Calculated properties

Mg3Pt3Ga2 (Immm) was studied in PET-OMat-S (machine-learned potential), where its formation energy equals -0.66 eV/atom.
CoNiAgCu (Pmm2) (+1% axial strain along [001] at fixed cross-section) was studied in GGA-PBEsol (remark: doubtful: differences from other cells or methods may come from unequal k-meshes, smearings or other settings), where its magnetocrystalline anisotropy (positive for an easy axis) equals 0.060 meV/atom and its magnetocrystalline anisotropy per volume (positive for an easy axis) equals 0.780 MJ/m³.
La<sub>3</sub>Pt<sub>7</sub>Pd<sub>2</sub> (R-3m) was studied in PET-OMat-S (machine-learned potential) (remark: without LO-TO splitting), where its highest zone-center phonon frequency equals 209 cm-1.
Within DFT-LDA, C<sub>28</sub>H<sub>32</sub>CdO<sub>9</sub> (C2) (at 1.5 GPa) is found to have a mean electron effective mass of 2.90 m_e.
Sr<sub>2</sub>Ga<sub>2</sub>Bi (Cmmm) was studied in GGA-PBEsol, where its density of states within about 0.2 eV of the Fermi level equals 0.584 states/eV per atom, its shear modulus (Hill average) equals 19.84 GPa, its Young's modulus (Hill average) equals 50.78 GPa, its Poisson's ratio (Hill average) equals 0.280, its longitudinal speed of sound in a polycrystal equals 3.257 km/s and its transverse speed of sound in a polycrystal equals 1.801 km/s.
Mg<sub>2</sub>Pb<sub>2</sub>P<sub>3</sub>As (C2) (lattice fixed to that of Mg<sub>2</sub>Sn<sub>2</sub>P<sub>3</sub>As) was studied in GLLB-SC, where its calculated band gap equals 1.20 eV.
Within HISS, Ni<sub>2</sub>AuZn (P4/mmm) (at 5 GPa) (remark: doubtful: the cell isn't fully relaxed) is found to have a calculated band gap of 0.00 eV.
La<sub>2</sub>Cu<sub>2</sub>Cd (Immm) was studied in PET-OMat-S (machine-learned potential), where its formation energy equals -0.24 eV/atom.
HfNbSe<sub>4</sub> (P-3m1) was studied in PET-OMat-S (machine-learned potential) (remark: doubtful: it includes the strain energy of another functional's geometry), where its formation energy equals -1.04 eV/atom.
Within PET-OMat-S (machine-learned potential), Mo3Co2NiSi3 (P3m1) (+1% uniaxial strain along [1-100]) is found to have a volume of 14.4 Å³/atom.
Within HSE06 hybrid DFT, Fe2IrRh3Pt3 (Cm) (remark: not the ground state) is found to have a density of states within about 0.2 eV of the Fermi level of 0.586 states/eV per atom, a spin polarisation near the Fermi level of -11.14 % and a largest spin moment on one atom of 3.652 μB.
Within r2SCAN+D3(BJ), C<sub>8</sub>H<sub>6</sub>O<sub>2</sub> (P2<sub>1</sub>/c) (remark: without LO-TO splitting) is found to have a highest zone-center phonon frequency of 3280 cm-1.
C<sub>18</sub>H<sub>12</sub>ClN<sub>3</sub>O<sub>3</sub> (P-1) was studied in SevenNet-0+D3(BJ) (machine-learned potential) (remark: without LO-TO splitting), where its highest zone-center phonon frequency equals 3371 cm-1.
Within rev-vdW-DF2, Nb<sub>3</sub>VSe<sub>10</sub> (Pm) (+1% equibiaxial strain in (001)) is found to have a volume of 25.9 Å³/atom.
Co<sub>4</sub>PtFe (Pmm2) was studied in LAK, where its density of states within about 0.2 eV of the Fermi level equals 0.671 states/eV per atom, its spin polarisation near the Fermi level equals -65.19 % and its largest spin moment on one atom equals 3.083 μB.
Mg3La4Ge (P4/mmm) (+1.5% biaxial strain in the (110) plane, other dimensions held) was studied in GGA-PBEsol, where its density of states within about 0.2 eV of the Fermi level equals 0.980 states/eV per atom, its energy relative to the unstrained cell equals 3.896 meV/atom and its mean in-plane stress, positive in tension equals 1.430 GPa.
Within PET-OMat-S (machine-learned potential), Ti<sub>2</sub>CoPt<sub>2</sub>CuAl<sub>2</sub> (P-4m2) (remark: not the ground state) is found to have a volume of 14.4 Å³/atom.
Within DFT-LDA, W<sub>2</sub>MoNi (Fm-3m) (remark: doubtful: it includes the strain energy of another functional's geometry) is found to have a formation energy of 0.27 eV/atom.
Within GGA-PBEsol, MgFe<sub>2</sub>Pd<sub>9</sub> (I4/mmm) is found to have a formation energy of -0.21 eV/atom.
Within r2SCAN+D3(BJ), carbon disulfide (CS<sub>2</sub>) (P4<sub>2</sub>/mnm) (remark: doubtful) is found to have a mean electron effective mass of 1.51 m_e.
Within DFT-LDA, Ba<sub>3</sub>ZnO<sub>4</sub> (Amm2) (remark: doubtful: it includes the strain energy of another functional's geometry) is found to have a formation energy of -2.29 eV/atom.
YHf<sub>2</sub>NbO<sub>8</sub> (I-4m2) was studied in LMBJ, where its mean electron effective mass equals 1.47 m_e.
Mg<sub>2</sub>LaSmCu<sub>4</sub> (P-6m2) ([0001] axis strained uniaxially by +1%) was studied in GGA-PBEsol, where its mean transverse strain equals -0.379 %.
Within HSE06+D3, C<sub>4</sub>H<sub>12</sub>F<sub>4</sub>O<sub>2</sub>Se<sub>2</sub>Sn<sub>2</sub> (P-1) ([100] axis strained uniaxially by +2.4%) is found to have a longest distance from O to its first shell of neighbours of 1.713 Å and a mean transverse strain of -0.823 %.